First-principles data

Compound & Symmetry & Theory & Result \\
\hline
C₁₀H₁₂CuN₂O₈S₂ & P2₁/c & r²SCAN+rVV10 & site-projected magnetic moment of N 0.05 μ_B; site-projected magnetic moment of Cu 0.68 μ_B \\
GdGaGe2O7 & P21/c & r2SCAN & site-projected magnetic moment of Gd 6.87 μ_B \\
Cu3Sn4O12 & Im-3 & r2SCAN & site-projected magnetic moment of Cu 0.24 μ_B \\
MnNi₅Pt₆ & Cmmm & r2SCAN & site-projected magnetic moment of Mn 3.91 μ_B \\
CuFeCr₂O₇ & P1 & r²SCAN+U & site-projected magnetic moment of Cu 0.66 μ_B; site-projected magnetic moment of Fe 3.89 μ_B \\
Ce₆AmO₁₂ & R3̄ & r²SCAN+U & site-projected magnetic moment of Ce 0.55 μ_B; site-projected magnetic moment of Am 5.13 μ_B \\
EuZnAsH & P3m1 & r2SCAN & site-projected magnetic moment of Eu 6.67 μ_B; site-projected magnetic moment of As -0.03 μ_B \\
NaBa₂CeF₈ & I4̄m2 & r²SCAN+U & site-projected magnetic moment of Ce 0.95 μ_B \\
Ag₄Mn₃Te₈ & R3̄m & r²SCAN+rVV10 & site-projected magnetic moment of Mn 3.95 μ_B \\
RbBa2PuI8 & P2/m & r²SCAN+U & site-projected magnetic moment of Pu 4.93 μ_B \\
Ac₂Mn₂As₂O₃ & I4/mmm & r2SCAN & site-projected magnetic moment of Mn 3.64 μ_B; site-projected magnetic moment of As -0.15 μ_B \\
CrNi₁₂In₃ & P4/mmm & r2SCAN & site-projected magnetic moment of Cr -2.33 μ_B \\